Simulation summary

Within r2SCAN, tetragonal ordered BeS0.5Te0.5 in I-42d (+2.4% biaxial strain in the (001) plane) is found to have a strain normal to the (001) plane of -1.904 %. Bi2O2Te in I4/mmm (+0.8% biaxial strain in the (001) plane) was studied in r2SCAN, where its strain normal to the (001) plane equals -0.671 %. Within r2SCAN, chalcopyrite BeGeN2 (+2.4% biaxial strain in the (001) plane) is found to have a strain normal to the (001) plane of -1.928 %. tetragonal CaCo2SiSb in I4mm (-2.4% biaxial strain in the (001) plane) was studied in r2SCAN, where its strain normal to the (001) plane equals 2.891 %. tetragonal Sc2AlN3 in I4/mmm (+1% biaxial strain in the (001) plane) was studied in HSE06, where its strain normal to the (001) plane equals -0.656 %. tetragonal Li2MgGeTe4 in I-4 (-1% biaxial strain in the (001) plane) was studied in r2SCAN, where its strain normal to the (001) plane equals 1.269 %. tetragonal GaAl2BN4 in I-4 (-3% biaxial strain in the (001) plane) was studied in PBEsol, where its strain normal to the (001) plane equals 2.942 %. Within r2SCAN, tetragonal Mg2Y6Ga3Si in I4mm (-1.6% biaxial strain in the (001) plane) is found to have a strain normal to the (001) plane of 2.238 %. HfS in I41md (-2% biaxial strain in the (001) plane) was studied in r2SCAN, where its strain normal to the (001) plane equals 1.514 %. Sr4Sb2O in I4mm (-1.2% biaxial strain in the (001) plane) was studied in r2SCAN, where its strain normal to the (001) plane equals 1.016 %. D022 TaNi3 (-3.6% biaxial strain in the (001) plane) was studied in r2SCAN, where its strain normal to the (001) plane equals 3.660 %. tetragonal ordered Sc0.5Al0.5N in P4/mmm (+1.2% biaxial strain in the (001) plane) was studied in HSE06, where its strain normal to the (001) plane equals -0.798 %. FrRb2TaO4 in I-42m (-1% biaxial strain in the (001) plane) was studied in r2SCAN, where its strain normal to the (001) plane equals 1.625 %. orthorhombic NH4At in Imm2 (+1% biaxial strain in the (001) plane) was studied in r2SCAN, where its strain normal to the (001) plane equals -0.882 %. beta-cristobalite-type GeO2 in I-42d (+2% biaxial strain in the (001) plane) was studied in r2SCAN, where its strain normal to the (001) plane equals -1.830 %. Within r2SCAN, MgZn2O3 in I4/mmm (-1.6% biaxial strain in the (001) plane) is found to have a strain normal to the (001) plane of 1.669 %. Within r2SCAN, KAuC2 in P42/mmc (+1.2% biaxial strain in the (001) plane) is found to have a strain normal to the (001) plane of -0.837 %. tetragonal NiCu4 in I4/m (+2.4% biaxial strain in the (001) plane) was studied in r2SCAN, where its strain normal to the (001) plane equals -3.488 %. tetragonal ordered Sn0.25Ge0.75 in P-4m2 (+0.5% biaxial strain in the (001) plane) was studied in r2SCAN, where its strain normal to the (001) plane equals -0.419 %. Ti2CuPd5 in I4/mmm (-1.2% biaxial strain in the (001) plane) was studied in r2SCAN, where its strain normal to the (001) plane equals 1.342 %. Mg2AgAlSe4 in I-42m (+1.6% biaxial strain in the (001) plane) was studied in r2SCAN, where its strain normal to the (001) plane equals -2.398 %. eta-Mn3N2 (+1.5% biaxial strain in the (001) plane) was studied in r2SCAN, where its strain normal to the (001) plane equals -0.400 %. tetragonal ordered In0.5Al0.5P in P-4m2 (+1% biaxial strain in the (001) plane) was studied in r2SCAN, where its strain normal to the (001) plane equals -1.061 %. triclinic Te2O3F2 in P-1 (+2% biaxial strain in the (001) plane) was studied in r2SCAN+D3(BJ), where its strain normal to the (001) plane equals -0.661 %.